tetragonal tungsten germanide (W3Ge4) (No. 139) / r²SCAN / incompressibility 208 GPa
antiperovskite AlSc3C (No. 221) / r²SCAN / formation enthalpy -0.69 eV/atom
monoclinic holmium iridium silicide (Ho2Ir2Si) (No. 15) / r²SCAN (remark: 4f moments left out) / net spin moment 0.00 μ_B/atom
cubic tantalum aluminum carbide (Ta3Al2C) (No. 213), (110) face / r²SCAN / Ead (intact NH3, r2SCAN) -1.46 eV